A carbon–oxygen defect pair (Cᵢ–Oᵢ) in 4H-SiC (space group P6₃mc) (spin-polarized, total moment 1 μB at charge state +1 and 0 μB at charge state 0) was studied in r²SCAN (remark: such values missed their lab check), where its PL FWHM (0 K, electron capture, initial charge +1) equals 0.27 eV and its free-to-bound emission linewidth at 0 K (hole capture in charge state 0) equals 0.46 eV.

Within HSE, an oxygen–vacancy defect pair (O_As–V_Ga) in ZB GaAs (spin-polarized, total moment 1 μB at charge state -1 and 0 μB at charge state -2) (remark: such values missed their lab check) is found to have a PL FWHM (0 K, electron capture, initial charge -1) of 0.15 eV and a free-to-bound emission linewidth at 0 K (hole capture in charge state -2) of 0.08 eV.

Within HISS, an aluminum antisite on the nitrogen site in wurtzite AlN (space group P6₃mc) (spin-polarized, total moment 2 μB at charge state 0 and 1 μB at charge state -1) (remark: such values missed their lab check) is found to have a PL FWHM (0 K, electron capture, initial charge 0) of 0.50 eV and a free-to-bound emission linewidth at 0 K (hole capture in charge state -1) of 0.51 eV.

Yttrium-site zinc in cubic Y₂O₃ (Y site with O coordination number 6 and average bond distance 2.28 Å, supercell moment 1 μB for charge 0, 0 μB for charge -1) was studied in DD-r2SCAN (remark: the same atoms are lower as another defect; such values missed their lab check), where its PL FWHM (0 K, electron capture, initial charge 0) equals 0.56 eV.

Oxygen-site carbon in hexagonal La₂O₃ (space group P3̄m1) (spin-polarized, total moment 1 μB at charge state +1 and 2 μB at charge state 0, not the lowest-energy structure but a metastable one at charge state +1) was studied in DD-r2SCAN (remark: one charge is never the lowest (negative U); a lower electronic state was found; the host also self-traps holes; such values missed their lab check), where its free-to-bound emission linewidth at 0 K (hole capture in charge state 0) equals 0.41 eV.

Within DD-r2SCAN, magnesium-site tin in periclase (MgO) (spin-polarized, total moment 1 μB at charge state +1 and 0 μB at charge state 0) (remark: one charge is never the lowest (negative U); such values missed their lab check) is found to have a PL FWHM (0 K, electron capture, initial charge +1) of 0.79 eV and a free-to-bound emission linewidth at 0 K (hole capture in charge state 0) of 0.78 eV.

Within HSE, a nitrogen–platinum defect pair (N_Si–Pt_Si) in diamond cubic Si (space group Fd3̄m) (spin-polarized, total moment 0 μB at charge state +1 and 1 μB at charge state 0) (remark: one charge is never the lowest (negative U); such values missed their lab check) is found to have a PL FWHM (0 K, electron capture, initial charge +1) of 0.12 eV and a free-to-bound emission linewidth at 0 K (hole capture in charge state 0) of 0.12 eV.

Germanium-site osmium in rutile GeO₂ (space group P4₂/mnm) (spin-polarized, total moment 0 μB at charge state +2 and 1 μB at charge state +1) was studied in DD-r2SCAN (remark: a lower electronic state was found; such values missed their lab check), where its PL FWHM (0 K, electron capture, initial charge +2) equals 0.60 eV.

Within HISS, a magnesium–silicon defect pair (Mg_Si–Si_N) in β-Si₃N₄ (3-coordinate N site, mean N–Si bond length 1.73 Å, spin-only moments 1 μB (charge 0) and 0 μB (charge -1), charge -1 in a higher-lying local minimum) (remark: such values missed their lab check) is found to have a PL FWHM (0 K, electron capture, initial charge 0) of 0.56 eV and a free-to-bound emission linewidth at 0 K (hole capture in charge state -1) of 0.57 eV.

Within HSE, substitutional tungsten in diamond (C) (spin-polarized, total moment 1 μB at charge state -1 and 0 μB at charge state -2, not the lowest-energy structure but a metastable one at charge state -1) (remark: such values missed their lab check) is found to have a PL FWHM (0 K, electron capture, initial charge -1) of 0.28 eV and a free-to-bound emission linewidth at 0 K (hole capture in charge state -2) of 0.22 eV.

Within r²SCAN, indium-site rhodium in bixbyite In₂O₃ (space group Ia3̄) (In site with O coordination number 6 and average bond distance 2.18 Å, supercell moment 2 μB for charge +2, 1 μB for charge +1) (remark: such values missed their lab check) is found to have a PL FWHM (0 K, electron capture, initial charge +2) of 0.41 eV.

Within HSE, an aluminum–hydrogen defect pair (Al_Zr–Hᵢ) in ordered Hf₀.₅Zr₀.₅O₂ (space group Pc) (spin-polarized, total moment 1 μB at charge state -1 and 0 μB at charge state -2, not the lowest-energy structure but a metastable one at charge state -2) (remark: one charge is never the lowest (negative U); the host also self-traps holes; such values missed their lab check) is found to have a free-to-bound emission linewidth at 0 K (hole capture in charge state -2) of 0.50 eV.

Mg on Al's site next to a vacancy of O in α-Al2O3 (space group R-3c) (net spin 1 μB at charge 0 and 0 μB at charge -1) was studied in DD-r2SCAN (remark: such values missed their lab check), where its PL FWHM (0 K, electron capture, initial charge 0) equals 0.78 eV and its free-to-bound emission linewidth at 0 K (hole capture in charge state -1) equals 0.82 eV.

Oxygen-site arsenic in wurtzite ZnO (spin-polarized, total moment 2 μB at charge state +1 and 1 μB at charge state 0) was studied in HSE (remark: such values missed their lab check), where its PL FWHM (0 K, electron capture, initial charge +1) equals 0.35 eV and its free-to-bound emission linewidth at 0 K (hole capture in charge state 0) equals 0.35 eV.

C on O's site in monoclinic ZrO2 (space group P21/c) (on the O site with 4 Zr neighbours at a mean 2.21 Å, net spin 1 μB at charge -1 and 0 μB at charge -2) was studied in HSE (remark: one charge is never the lowest (negative U); the host also self-traps holes; such values missed their lab check), where its free-to-bound emission linewidth at 0 K (hole capture in charge state -2) equals 0.52 eV.

Within HISS, a titanium–vacancy defect pair (Ti_Ga–V_O) in beta-Ga₂O₃ (CN(Ga site) = 6 O at 2.00 Å on average, CN(O site) = 3 Ga at 1.87 Å on average, total moment 1 μ_B in the +2 charge state and 0 μ_B in the +1 charge state, using the metastable structure of the +2 charge state) (remark: one charge is never the lowest (negative U); the pair isn't bound at some charges; such values missed their lab check) is found to have a PL FWHM (0 K, electron capture, initial charge +2) of 0.55 eV.